Computed values

| Crystal | Symmetry | System | Functional | Remark | Formation enthalpy [eV] |
|---|---|---|---|---|---|
| CdPb5Se3Te3 | No. 25 | neutral vacant lead site (site 5 of 5), 24-atom cell, from the pure elements | HSE06 | doubtful: it includes the strain energy of another functional's geometry | 2.16 |
| Zn3PdSr4 | No. 25 | neutral vacant zinc site (site 1 of 3), 32-atom cell, from the pure elements | vdW-DF-C09 | doubtful: it includes the strain energy of another functional's geometry | 0.94 |
| AlCuV2 | No. 123 | neutral aluminum-on-vanadium antisite, 32-atom cell, from the pure elements | r²SCAN+D3(BJ)-ATM | - | -0.05 |
| Al3Ni4Hf | No. 166 | neutral nickel-on-hafnium antisite, 32-atom cell, from the pure elements | PBEsol | - | 1.03 |
| La3GaO | C2/m | neutral O vacancy, 30-atom cell, from the pure elements | BEEF-vdW | doubtful: it includes the strain energy of another functional's geometry | 5.97 |
| Cs3TeO4F | P-43m | neutral F interstitial, 36-atom cell, from the pure elements | HSE06 | - | -1.15 |
| RuLuNaH6 | No. 216 | neutral vacant lutetium site, 36-atom cell, from the pure elements | MACE-MPA-0+D3(BJ) (machine-learned potential) | - | 6.88 |
| NiPtPd4Ge3 | No. 1 | neutral platinum-on-germanium antisite (site 3 of 3), 27-atom cell, from the pure elements | optB88-vdW | doubtful: it includes the strain energy of another functional's geometry | 2.43 |
| CuAg5Mg2 | No. 55 | neutral interstitial magnesium, 32-atom cell, from the pure elements | PBEsol | doubtful: a label or description may not fit the structure that was computed | 1.80 |
| Sc2AsTe | No. 194 | neutral interstitial arsenic, 32-atom cell, from the pure elements | r²SCAN | - | 3.73 |
| Ti3MoSi4 | Cmc21 | neutral B interstitial, 32-atom cell, from the pure elements | MACE-MPA-0 (machine-learned potential) | - | 0.71 |
| Ga2RaSiSe6 | No. 1 | neutral vacant selenium site (site 3 of 6), 30-atom cell, from the pure elements | PET-MAD-S 1.6+D3(BJ) (machine-learned potential) | - | 2.26 |
| GaAg2Ba4 | No. 166 | neutral vacant barium site (5-fold site), 28-atom cell, from the pure elements | OFR2 | doubtful: it includes the strain energy of another functional's geometry | 1.47 |
| Cu2AgNi | No. 123 | neutral vacant copper site, 32-atom cell, from the pure elements | PBEsol | - | 1.30 |
| AgYCaS3 | No. 11 | neutral vacant silver site, 24-atom cell, from the pure elements | PBEsol | - | 0.67 |
| In5As2Sb3 | C2/m | neutral Sb vacancy (site 1 of 2), 30-atom cell, from the pure elements | LDA | doubtful: it includes the strain energy of another functional's geometry | 0.49 |